Computed values

Q: What does RPBE give for a thin (0001)-oriented layer of Ag (thickness ≈ 7 Å)?
A: The mean density of states in a window of roughly ±0.2 eV centred on E$_{F}$ is 0.300 states/eV per atom.

Task: estimate the PET-OMat-S (machine-learned potential) result for C$_{N}$ (site 1 of 4) in alpha-N$_{4}$Si$_{3}$ (on 1 of 16 sublattice sites).
Answer: substitution energy 3.41 eV

Task: estimate the PBE result for Sn substituting for Si in LaCuSi (P63/mmc) (1 in 8) (remark: doubtful: it includes the strain energy of another functional's geometry).
Answer: substitution energy 0.33 eV

Q: What does HSE06@PBE give for the (100) surface of tetragonal LaOCl (P4/nmm) (10.3 Å film)?
A: The E$_{vac}$ − E$_{VBM}$ is 6.71 eV.

Task: estimate the PBEsol result for the (010) surface plane of CoMoTi (#46) (film thickness 8.8 Å).
Answer: surface energy 2.91 J/m²

Task: estimate the PBE result for the (010) surface plane of orthorhombic GeNi (film thickness 5.2 Å).
Answer: vacuum work function 4.45 eV

Task: estimate the PBEsol result for 3R-CuInO$_{2}$.
Answer: lattice parameter a 3.295 Å, c-axis length 17.27 Å, volumetric mass density 6.456 g/cm³, average distance from each atom to its closest neighbor 1.910 Å and separation of the closest pair of atoms 1.822 Å
Experiment gives it a = 3.292, c = 17.388 Å (delafossite).

Q: What does PBEsol give for the (0001) surface of AuAg3 (P63/mmc) (4.7 Å film)?
A: The vacuum work function is 4.93 eV.

Q: What does PET-MAD-S 1.6 (machine-learned potential) give for the (110) surface plane of chalcopyrite AgInTe$_{2}$ (film thickness 7.0 Å)?
A: The surface energy is 0.28 J/m².

Task: estimate the HSEsol result for AlSb (#216).
Answer: calculated widest band gap in the vicinity of the Fermi level 1.782 eV and calculated HOMO-LUMO gap 1.782 eV
In experiments on it, the band gap is 1.6 eV (sphalerite, 298 K).

Task: estimate the PBE result for V$_{Si}$[0] (site 2 of 3) in ordered Ge$_{1.5}$Si$_{1.5}$N$_{4}$ (#6) (42-atom supercell).
Answer: maximum site-projected spin moment 0.640 μ_B

Q: What does PBE give for N$_{O}$ (next to 1 Mg and 3 Zn) in ordered Mg$_{0.5}$Zn$_{0.5}$O (#156) (5.56% N doping, +2.4% biaxial strain in the (0001) plane)?
A: The net spin magnetization integrated over the cell is 1 μ_B and the maximum site-projected spin moment is 0.450 μ_B.